DFT results

| Compound | Case | Theory | Remark | O 1s binding energy shift without final-state effects, relative to the O average in the defect-free film [eV] | O 1s BE shift (initial state only, same atom, defective minus pristine) [eV] |
|---|---|---|---|---|---|
| amorphous InGaO_x (In/Ga = 3/1) | O atom (bonded to 2 In and 1 Ga; to 3 In and 1 Ga without the defect; 2.97 Å from the defect) at interstitial H (charge -1; as H on metal; nearest metals In at 1.8 Å, In at 2.0 Å, Ga at 3.3 Å, Ga at 3.4 Å and Ga at 3.5 Å) | DFT (r2SCAN) | not checked against measurements; a learned potential made the glass; usually not the lowest form at this charge; includes a lasting rearrangement of the glass; without the cell's charged background, about 0.2 eV higher per unit of positive charge; with the core hole its sign may differ | -0.50 | -0.16 |